r2SCAN+U predicts that tetragonal Cr2ThO4 (#88) has a shear modulus of 68 GPa and a Young's modulus of 181 GPa. r2SCAN gives cubic Co3MnN4 (#215) a shear modulus of 75 GPa and a Young's modulus of 202 GPa.